carlfriesite (CaTe₃O₈), V_{O}, at (0.1, 0.24, 0.12), Wyckoff 8f by r2SCAN with HSE06 band edges (remark: further charges may be stable; From another starting structure this defect rearranged the whole cell, so a lower form exists, its energies are upper limits, and its levels may be wrong) → (2+/0) level relative to the valence band maximum 1.28 eV, (2+/0) level's depth below the conduction band minimum 2.42 eV